Calculated properties

LaZn$_5$(10$\bar{1}$0) on top of Cu$_3$Sn(001), fit 4 | r2SCAN+rVV10 | work of interfacial separation 2.23 J/m2 | minimum distance across the interface d$_{min}$ 2.32 Å | work function of LaZn$_5$ minus that of Cu$_3$Sn -0.604 eV